DFT results

ZrGe (F-43m) was studied in RPA@r²SCAN, where its energy relative to the Fm-3m structure equals 1040 meV/atom.

orthorhombic Li2O (lithia) (Pnma, #62) was studied in DFT-r2SCAN, where its energy relative to the Fm-3m structure equals 88.60 meV/atom.